crystal  case  method  remark  result
Zr atom adsorbed on the Al/Zr-terminated (100) surface of L1_2 Al$_3$Zr  ideal cut, lowest-energy termination  RPBE  the same calculation in r2SCAN missed its lab check on pure metals' adatoms; no saddle was resolved above the path's highest minimum; the saddle point is unconfirmed; uses lower magnetic states in which it wasn't relaxed  migration barrier 0.63 eV; activation energy of diffusion, formation plus migration (stoichiometric crystal at 300 °C) 3.22 eV
OH-terminated a-WO$_3$ (4.1 OH/nm²) as a model for tungsten native oxide  bis(ethylcyclopentadienyl)ruthenium adsorbed on a full inhibitor layer of bis(dimethylamino)dimethylsilane (bound by SiMe2(NMe2)2 + 2 H* → SiC4H13N* + C2H7N; 2.0 per nm²), 1.46 nm² cell  HSE06-D3(BJ)//r²SCAN+rVV10  not checked against measurements; one patch of a glass that a learned potential made  molecular adsorption energy (negative if bound) -0.88 eV
the reaction MoO(NH)(OH)Cl2* → MoO(NH)Cl2* + OH* on Mo/N-terminated β-Mo2N(001)  -  r²SCAN+rVV10//rev-vdW-DF2  the same calculation in rev-vdW-DF2 missed its lab check  activation barrier from the adsorbed reactant 0.65 eV
3C-SiC  Co$_\text{Si}$, in its lowest form at each charge  DD-r²SCAN  the spin is unsure; not checked against measurements  relaxation volume (charge -1, Fermi level at the valence band top) 3.8 Å³; relaxation volume (charge -1, Fermi level at the conduction band bottom) 4.1 Å³; slope of the formation energy with tensile biaxial strain in the (001) plane (charge -1, Fermi level at the valence band top, minimum over orientations) -90 meV/%; slope of the formation energy with tensile biaxial strain in the (001) plane (charge -1, Fermi level at the valence band top, maximum over orientations) -48 meV/%; slope of the formation energy with tensile strain under uniaxial stress along [110] (charge -1, Fermi level at the valence band top, minimum over orientations) -48 meV/%; slope of the formation energy with tensile strain under uniaxial stress along [110] (charge -1, Fermi level at the valence band top, maximum over orientations) -25 meV/%
β-Si$_3$N$_4$  H$_\text{i}$–C$_\text{N}$ center, charge -1, spin 1/2, on the N site with 3 Si at a mean 1.74 Å, about Cs symmetry, nucleus: N with 3 Si at 1.71 to 1.74 Å, 1.74 Å from the atom with the most spin, mean of 2 alike, the lower in isotropic coupling's size of 2 such  HSE06  this charge is never the stable one  isotropic ¹⁴N hyperfine coupling a 13.6 MHz; axial ¹⁴N hyperfine coupling b (A∥ = a + 2b) 1.12 MHz; quadrupole coupling eQVzz/h of ¹⁴N -2.35 MHz; field-gradient asymmetry η 0.09; net spin on the atom (in its Voronoi cell) 0.042 electrons; net s spin on the atom (in its PAW sphere) 0.004 electrons
gas-phase reaction ZrF4(NCMe) → ZrF4 + MeCN  NCMe: acetonitrile  a collision-limit estimate on ωB97M(2)//PBE0-D3(BJ)  not checked against measurements  log10 of an upper bound on the high-pressure rate constant in s⁻¹ (200 °C) 8.7; log10 of an upper bound on the high-pressure rate constant in s⁻¹ (300 °C) 10.1; log10 of an upper bound on the high-pressure rate constant in s⁻¹ (400 °C) 11.1
amorphous InGaZnO_x (In/Ga/Zn molar ratio 4/1/1)  In atom (neighbours O at 2.01, 2.04, 2.12 and 2.14 Å; nearest metal Zn at 2.90 Å; 4.53 Å from the defect) at an O vacancy (charge +1; the missing O was bonded to 1 In, 1 Ga and 2 Zn; nearest metals Ga at 1.8 Å, In at 2.3 Å, Zn at 2.3 Å, Zn at 2.5 Å and Zn at 3.4 Å)  HSE06 on r²SCAN geometries  a learned potential made the glass; it may ionize in a larger cell; this form is never the stable one in HSE06  net s spin on the atom (in its PAW sphere) 0.004 electrons; net p spin on the atom (in its PAW sphere) 0.002 electrons; net d spin on the atom (in its PAW sphere) 0.001 electrons
loss of one N(CH$_3$)$_2$ ligand from Al(N(CH$_3$)$_2$)2Cl* to form Al(N(CH$_3$)$_2$)Cl* and N(CH$_3$)$_2$* on aluminum-terminated Al$_3$Ti(110)  -  harmonic transition-state theory on rev-vdW-DF2  this method missed its lab check on barriers  log10 of the forward rate constant in s⁻¹ (200 °C) 4.5; log10 of the forward rate constant in s⁻¹ (300 °C) 6.1; log10 of the forward rate constant in s⁻¹ (400 °C) 7.2; log10 of the backward rate constant in s⁻¹ (300 °C, per site at unit coverages) 5.3; log10 of the reaction probability per collision from the gas (300 °C) 0.0
loss of one F atom from adsorbed IrF$_6$ to the Ir(111) surface, leaving IrF$_5$* and F*  -  rev-vdW-DF2  this method puts whole depositions too far uphill  reaction energy (each species adsorbed separately) -0.72 eV
gaseous WOCl3⁻  anion of: trichlorooxotungsten  ωB97M-V//ωB97X-D3(BJ)  -  ground-state spin multiplicity 3
an isolated pair of neutral Ni and Ge atoms  lowest electronic state found, head-on collision, by centre-of-mass energy  scalar-relativistic PBE0  not checked against measurements  distance of closest approach (at 1000 eV) 0.554 Å; distance of closest approach (at 3000 eV) 0.3891 Å
amorphous InGaO_x (In/Ga = 1/1)  Ga atom (bonded to 4 O; 3.72 Å from the defect) at an O vacancy (charge +2; the missing O was bonded to 2 In and 1 Ga; nearest metals In at 2.2 Å, In at 2.4 Å, Ga at 2.8 Å, Ga at 3.1 Å and Ga at 3.4 Å)  r²SCAN  such values missed their lab check; a learned potential made the glass; includes a lasting rearrangement of the glass  quadrupole coupling C_Q of ⁷¹Ga 18.9 MHz; field-gradient asymmetry η 0.85
a-HfO$_2$ slab with 6.7 surface OH per nm²  reaction C2H5* → C2H4 + H* at a full inhibitor layer of iodoethane (bound by EtI → C2H5* + I*; 1.7 per nm²), 1.19 nm² cell  r²SCAN+rVV10  this method missed its lab check on layers' densities and losses; one patch of a glass that a learned potential made  activation barrier 2.03 eV; reaction energy (to the adsorbed products) 1.09 eV; reaction energy (to the separated products) 1.58 eV; desorption energy of the gaseous product 0.50 eV
monoclinic HfO2(001) on amorphous SiO2  Si atom (bonded to 1 H at 1.45 Å and 3 O at 1.62 to 1.66 Å; bonded to the added H; 1.5 Å into the amorphous SiO2 from the interface) at an O vacancy with added 2 H (charge 0; 0.3 Å into the amorphous SiO2 from the interface) in a stack  r²SCAN ΔSCF on HSE06 geometries  atoms' shifts narrowly missed their lab check; one small model of the interface; atoms move off their sites; the frozen core made Si's shifts 12% too large in test molecules  core-level Si 2p binding-energy shift (relative to the mean line inside the amorphous SiO2 without the defect) -0.64 eV
otherwise H-covered Ge(001)-2×1, with its top layer of Si  band of the wag of SiH2 bonded to two Ge (mixed with the bend of SiH bonded to Cl and two Ge; one mode per cell) at the reacting site before the step Cl* + H* → HCl(g) (with both atoms from the first of two neighbouring top atoms that aren't dimerised (SiH-Cl and SiH-H); each site atom also has an outer H), 2.6 nm² cell  rev-vdW-DF2  -  harmonic wavenumber 614 cm-1
gas-phase reaction SnH2(C2H4) → SnH2 + C2H4  -  a collision-limit estimate on CCSD(T)//PBE0-D3(BJ)  not checked against measurements  log10 of an upper bound on the high-pressure rate constant in s⁻¹ (200 °C) 11.3; log10 of an upper bound on the high-pressure rate constant in s⁻¹ (300 °C) 12.2; log10 of an upper bound on the high-pressure rate constant in s⁻¹ (400 °C) 12.8